First-principles data

Q: What does r2SCAN give for PbGe3Te4 in R3m?
A: The net magnetization is 0.00 μB per atom.

Task: estimate the r²SCAN+rVV10 result for Co2KSb2 in No. 139.
Answer: net magnetization 0.00 μB per atom

Q: What does PBE give for Zr4Hf4N in No. 156?
A: The net magnetization is 0.00 μB per atom.

Task: estimate the r²SCAN+rVV10 result for Tl4V2O7·2H2O in No. 2.
Answer: net magnetization 0.00 μB per atom

Task: estimate the r2SCAN result for CuRuLiSi in No. 216.
Answer: net magnetization 0.00 μB per atom

Q: What does r2SCAN give for KRbS in No. 62?
A: The net magnetization is 0.00 μB per atom.

Task: estimate the r2SCAN result for CsLiN6 in No. 122.
Answer: net magnetization 0.00 μB per atom

Task: estimate the r2SCAN result for ZrHf in No. 187.
Answer: net magnetization 0.00 μB per atom

Q: What does r²SCAN+rVV10 give for ZnNa2SiTe4 in No. 82?
A: The net magnetization is 0.00 μB per atom.

Task: estimate the r2SCAN result for BeRe2B in No. 38.
Answer: net magnetization 0.00 μB per atom

Q: What does r2SCAN give for gamma-tungsten trioxide?
A: The net magnetization is 0.00 μB per atom.

Task: estimate the r²SCAN+rVV10 result for TlKSb2Te4 in No. 166.
Answer: net magnetization 0.00 μB per atom

Q: What does r2SCAN give for Ru2LuP2 in No. 139?
A: The net magnetization is 0.00 μB per atom.

Task: estimate the r2SCAN result for Mo6NaS8 in No. 147 (remark: the magnetic order is undecided).
Answer: net magnetization 0.06 μB per atom

Task: estimate the r2SCAN result for neptunium hexaboride (NpB6) in No. 221.
Answer: net magnetization 0.00 μB per atom

Task: estimate the r²SCAN+rVV10 result for La2AsI2 in P-3m1.
Answer: net magnetization 0.00 μB per atom

Q: What does r2SCAN give for Be2PdRu2 in No. 139?
A: The net magnetization is 0.00 μB per atom.

Q: What does r2SCAN give for β-zirconium diantimonide?
A: The net magnetization is 0.00 μB per atom.

Task: estimate the r²SCAN+rVV10 result for dibarium silicide (Ba2Si) in No. 62.
Answer: net magnetization 0.00 μB per atom

Q: What does r2SCAN give for goethite (iron oxyhydroxide) in No. 62?
A: The net magnetization is 0.00 μB per atom.

Q: What does r²SCAN+rVV10 give for In4SeCl2 in No. 9?
A: The net magnetization is 0.00 μB per atom.

Q: What does r²SCAN+rVV10 give for ZnNa2GeSe4 in No. 7?
A: The net magnetization is 0.00 μB per atom.

Task: estimate the PBEsol result for LiTiPd2 in Fm-3m.
Answer: net magnetization 0.00 μB per atom

Task: estimate the r2SCAN result for boron oxide (B2O3) in No. 146.
Answer: net magnetization 0.00 μB per atom